Calculated properties

a-InGaZnO4 with OH coverage of 6.9 nm⁻², surface Zn atom (bonded to 4 O; 1.8 Å below the surface's top heavy atom; one of 2 alike)
functional: PBEsol ΔSCF on r2SCAN+rVV10 geometries
remark: its lab check passed, but had no case like this; one small patch, and a learned potential made the glass; the surface is metastable, as it has a lower form
Zn 2p3/2 core-level shift with respect to the substrate line: 0.38 eV

α-Al2O3 (R-3c), F on O's site, charge +1, no free-carrier scattering, 1e20 defects/cm³, averaged over directions
functional: r2SCAN + T-matrix and Boltzmann transport
remark: this method missed its lab check on dopants that give free carriers; the defect's scattering is probably a little low
drop in κ_lat at room temperature: 6.7 %
increase in thermal resistivity at room temperature: 1.8 m K/kW

rhombohedral MoS2, substitutional Mg on the Mo site
functional: HSE06 hybrid DFT
most positive thermodynamically stable charge state: 0.00 e

Hg2AsF6 (C2/m), r²SCAN geometry, a < c < b setting
functional: r2SCAN with spin–orbit coupling + Boltzmann transport with a constant mean free path
remark: the same calculation in r2SCAN missed its lab check; without dispersion, so weakly bound layers or chains may lie too far apart; so anisotropic that a polycrystal's value can lie far from the mean; numerically unsure, as it hardly conducts in one direction
apparent Hall density at T = 295 K based on the magnitude of the average R_H: 0.254 ×10²² cm⁻³

CH2C(CH)CH2 on Mo/N-terminated β-Mo2N(001)
functional: RPBE//rev-vdW-DF2
remark: the same calculation in rev-vdW-DF2 missed its lab check; the program warned about an electronic state
formation energy relative to CH4(g) and H2(g): 3.97 eV

SiF2 on Ru(0001) bearing a (2×2) quarter layer of O at hcp sites, non-dissociative adsorption, θ = 0.99 nm⁻²
functional: rev-vdW-DF2
remark: a bond of the surface opens
shortest Si_ads–Ru_surf bond distance: 2.40 angstrom

gas-phase dissociative electron attachment e⁻ + VCl3(OEt) → VCl2(OEt)⁻ + Cl
functional: ωB97M-V//ωB97X-D3(BJ)
remark: not checked against measurements
0 K thermochemical threshold energy: 0.83 eV

alpha-quartz GeO2 (P3121), substitutional N on the O site, charge +1, spin 1, about C1 symmetry, nucleus: O with 2 Ge at 1.75 Å, 3.05 Å from the atom with the most spin
functional: DD-PBE0 on HSE06 geometries
remark: a lower, rearranged state exists
isotropic hyperfine parameter a for ¹⁷O: -3.83 MHz
anisotropic part b of the ¹⁷O hyperfine interaction (A∥ = a_iso + 2b): -1.19 MHz
quadrupolar coupling constant χ of oxygen-17: -7.38 MHz
Voronoi spin population of the atom: 0.012 electrons

adsorbed COOH on the iridium (111) surface already bearing 1.9 methylcyclopentadienyl groups per square nanometer, supercell area of 1.61 nm²
functional: RPBE//rev-vdW-DF2
remark: the same calculation in rev-vdW-DF2 missed its lab check on clean surfaces; the clean surface's cell may differ in width
change in E_ads with respect to the pristine surface (positive = less strongly bound): 0.21 eV

adlayer of dmap on Cu(111), 0.9 nm² cell, dmap: 1-dimethylamino-2-propoxide
functional: RPBE//rev-vdW-DF2
remark: not checked against measurements
average formation energy per adsorbate at a coverage of 1.1 nm⁻², relative to gas-phase CH4, H2O, NH3 and H2: 6.39 eV
average formation energy per adsorbate at a coverage of 2.2 nm⁻², relative to gas-phase CH4, H2O, NH3 and H2: 6.51 eV
average formation energy per adsorbate at a coverage of 3.3 nm⁻², relative to gas-phase CH4, H2O, NH3 and H2: 6.84 eV
average formation energy per adsorbate at a coverage of 4.4 nm⁻², relative to gas-phase CH4, H2O, NH3 and H2: 7.08 eV

H⁺ release from [Zn(C3H4N2)(H2O)5]²⁺ yielding [Zn(C3H4N2)(OH)(H2O)3]⁺ + H2O in water, ligand, in any protonation state: imidazole
functional: DLPNO-CCSD(T)/CBS//B3LYP-D4 plus ωB97M-V/SMD solvation with no outer waters and a literature proton hydration energy
remark: the same calculation in ωB97M-V/SMD missed its lab check; the method's mean absolute error on like measurements is 4.4 log units
ionisation constant pKa at 25 °C: 6.3

clean, 2×1-reconstructed (001) face of silicon, band of the scissor of SiH2 bonded to Si (mixed with the scissor of SiH2 bonded to two Si; one mode per cell) at the reacting site after the step Si2H6(g) → Si2H5* + H* (at the two atoms of one dimer (bare Si and bare Si)), 2.4 nm² surface cell
functional: r2SCAN+rVV10
remark: the product may have lower forms
ω_harm: 896 cm^-1
harmonic frequency with H replaced by D: 647 cm^-1

polar orthorhombic (Pca21) ZrO2 with Gd on 6.25% of the cation sites and compensating vacancies on 1.56% of the O sites, (001) film at 0% biaxial strain, one quasi-random Zr30Gd2O63 cell, uniform polarization reversal with the polar and spacer layers swapping roles
functional: r2SCAN+rVV10
remark: not checked against measurements
polarization reversal barrier: 22.8 meV per formula unit
ΔE(reversed − initial), same dopant site occupancy: 6.4 meV per formula unit
switched charge density along c divided by two (P_s): 47.6 μC cm⁻²

interstitial F in a stack of monoclinic HfO2(001) sandwiched between Ti3AlC(001) electrodes, at a depth of 4.1 Å into the electrode from interface 1, 7.5×10¹³ cm⁻²
functional: HSE06 hybrid DFT
remark: one site in one model; run without spin; only its sign was checked against measurements
Δφ_bn (positive if EWF rises): -0.01 eV

oxygen interstitial close to the amorphous Al2O3/amorphous InGaZn4O7 interface, 7.0 Å into the amorphous InGaZn4O7 from interface 2, bonded to 1 In + 3 Zn at charge +2, bonded to 1 Ga + 2 In + 1 Zn at charge -2
functional: HISS
remark: one site in one model; shallow levels aren't counted; the defect moves or rebonds away from this site
thermodynamically stable charge state with E_F at the valence band maximum of amorphous InGaZn4O7: 2 e
q at E_F = E_CBM of amorphous InGaZn4O7: -2 e

Au interstitial in hydrogenated amorphous silicon (a-Si:H, 10 at.% H), E_F at midgap
functional: DD-PBE0 on r2SCAN geometries
remark: not checked against measurements; a learned potential made the glass; no lower charge was tried
thermodynamically stable charge state: -1 e

(110)-oriented TiO2/HfO2 superlattice in the rutile structure, layers alternately 2 and 1 cation planes thick, unstressed P-1 cell, parent rutile coordinate system with a ≤ b
functional: r2SCAN+rVV10
remark: this method missed its lab check; the rutile cell can't hold a distortion that may lower it; undoped rutile TiO2 comes out much too soft
polar soft-mode frequency ω_SM along a: 172 cm^-1
frequency of the soft mode polarized along b: 172 cm^-1
soft-mode frequency (E ∥ c): 63 cm^-1
relative weight of the soft mode in the phonon part of the permittivity (E ∥ a): 0.47
relative weight of the soft mode in the phonon part of the permittivity (E ∥ b): 0.57
relative weight of the soft mode in the phonon part of the permittivity (E ∥ c): 0.19

CH2CCH2(ads) → CH2CCH(ads) + H(ads) on Si-terminated RhSi(011) (MnP type, axes b < a < c)
functional: RPBE//rev-vdW-DF2
remark: not checked against measurements
reaction energy with each species adsorbed separately: 0.46 eV

pair of neutral Sb and Os atoms in vacuum, ΔE = E_pair − ΣE_atom, lowest electronic state identified
functional: scalar-relativistic Hartree-Fock
remark: not checked against measurements
pair potential V(r) at r = 0.9 Å: 486.9 eV
pair potential V(r) at r = 1 Å: 310.8 eV

β-Si3N4(0001) surface terminated with 6.0 OH nm⁻² and 6.0 NH nm⁻², reaction O-H* + Mo(C6H6)2 → O-Mo(C6H6)(C6H6·H)*, surface cell area 1.50 nm²
functional: r2SCAN+rVV10
remark: the slab has a lower form
d_H-C (new bond, product state): 1.09 angstrom
d_Mo-O (new bond, product state): 2.24 angstrom

gas-phase dissociative ionization e⁻ + SiH2(NMe3) → SiH(NMe3)⁺ + H + 2 e⁻
functional: B2GP-PLYP-D3(BJ)//ωB97X-D3(BJ)
remark: not checked against measurements
0 K thermochemical threshold energy: 9.10 eV

pair of neutral He and Se atoms in vacuum, ΔE = E_pair − ΣE_atom, lowest electronic state identified
functional: scalar-relativistic LDA
remark: not checked against measurements
pair potential V(r) at r = 2.2 Å: 0.194 eV
pair potential V(r) at r = 2.4 Å: 0.064 eV
pair potential V(r) at r = 2.6 Å: 0.007 eV
pair potential V(r) at r = 2.8 Å: -0.014 eV

α-quartz SiO2, complex of substitutional Zr on the Si site and substitutional S on the O site, charge 0, atom: Zr with 3 O at 1.93 to 1.94 Å and 1 S at 2.40 Å, part of the defect
functional: r2SCAN meta-GGA
ground-state partial charge on zirconium from Bader analysis: 2.51 e

reaction B(CF3)3(g) → B(CF3)2(g) + CF3(g)
functional: B2GP-PLYP-D3(BJ)//ωB97X-D3(BJ)
remark: not checked against measurements
0 K bond dissociation energy: 4.22 eV

In-Zn-O in the amorphous phase (In:Zn at. ratio 1:1), In atom (bonded to 5 O; 2.61 Å from the defect) at an O vacancy (charge +2; the missing O was bonded to 4 In; nearest metals In at 2.1 Å, In at 2.3 Å, In at 2.6 Å, In at 2.7 Å and Zn at 3.0 Å)
functional: r2SCAN meta-GGA
remark: such values missed their lab check, which had only other elements; a learned potential made the glass; includes a lasting rearrangement of the glass
¹¹⁵In nuclear quadrupole coupling constant (C_Q): 209 MHz
EFG tensor asymmetry: 0.05

one Au atom on free-standing monolayer 1H-MoS2 with two S vacancies, one in each face and as close as they can be
functional: RPBE on r2SCAN+rVV10 geometries
remark: not checked against measurements
permeation barrier across the sheet, referenced to the landing site: 3.73 eV

amorphous HfO2 with 6.7×10¹⁴ OH/cm², reaction PH2(tBu) → PH(tBu)* + H* (PH2(tBu) = (tert-butyl)phosphine), 1.19 nm² supercell, gas pressure 10 Pa
functional: transition-state theory on optB88-vdW//r2SCAN+rVV10
remark: r2SCAN+rVV10 missed its lab check on sticking probabilities; from a constrained structure, not a true saddle; one patch of a glass that a learned potential made; other bonds change too; the product can fall back, so it assumes a further step that takes 1 s; with estimated vibrations
log10 of the site-normalised net rate (s⁻¹) at 150 °C, parallel reactions not considered: -23.7
log10 of the site-normalised net rate (s⁻¹) at 250 °C, parallel reactions not considered: -21.7
log10 of the site-normalised net rate (s⁻¹) at 350 °C, parallel reactions not considered: -20.5
log10 of the site-normalised net rate (s⁻¹) at 450 °C, parallel reactions not considered: -19.5

the gas-phase dissociative ionization e⁻ + PdCp(allyl) → Pd(allyl)⁺ + Cp + 2 e⁻
functional: ωB97M-V//ωB97X-D3(BJ)
remark: not checked against measurements
0 K thermochemical threshold energy: 9.37 eV

zincblende Si0.5Ge0.5, vacancy on the Si sublattice, ordered alloy, ground-state structure in each charge state
functional: r2SCAN meta-GGA
remark: the spin is unsure; not checked against measurements
lowest principal value of the elastic dipole tensor for q = -1, E_F = E_VBM (positive = expansive): -6.7 eV
middle eigenvalue of the elastic dipole tensor, charge state -1, E_F at the valence band maximum (positive for lattice expansion): -6.7 eV
largest eigenvalue of the defect force-dipole tensor at charge -1, with the Fermi level at the valence band edge (positive when the defect expands the lattice): -5.2 eV

gas-phase reaction Zr(OMe)4(py) → Zr(OMe)4 + pyridine, py: pyridine
functional: PBE0-D3(BJ)
remark: not checked against measurements
bond dissociation enthalpy (BDE) at 298 K: 57.5 kJ/mol
reaction entropy at 298 K and 1 bar: 162 J/(mol K)

Al(C2H5)2Cl(ads) → Al(C2H5)Cl(ads) + C2H5(ads) on mixed-terminated (Al/Rh) RhAl(110)
functional: r2SCAN+rVV10//rev-vdW-DF2
remark: the same calculation in rev-vdW-DF2 missed its lab check
forward activation barrier from the adsorbed reactant: 0.29 eV
E_TS relative to the gas-phase reactant: -1.77 eV

pristine RuAl (110) facet, N atom (bonded to 2 C and Si) of intact adsorbed SiH3(NiPr2), adsorbate coverage of 1.00 per nm²
functional: RPBE ΔSCF on r2SCAN+rVV10 geometries
remark: not checked against measurements; at best metastable, as a reacted form is lower
N 1s core-level shift with respect to gaseous SiH3(NiPr2) (its N bound to 2 C and Si) after addition of the adsorbate-free surface work function: -0.56 eV